First-principles data

[PBE] Al2 As3 In4 P3 (Pmm2), -3% biaxial strain in the (001) plane: calculated electronic band gap = 0.72 eV
[GFN1-xTB (tight binding)] WMo2S4Se2 (Cm), +0.75% uniaxial strain along [010]: calculated electronic band gap = 1.70 eV
[PBEsol] Ge5 Sn3 (Pm), at 2 GPa: calculated electronic band gap = 0.00 eV
[PBEsol] C8 Ge1 Si7 (P3m1): calculated electronic band gap = 1.84 eV